We ran DFT-LDA on monoclinic Pd₅Se(010) (C2/m, no. 12) (d_slab = 10.8 Å) and found that its DOS near EF (about ±0.2 eV) is 0.920 states/eV per atom.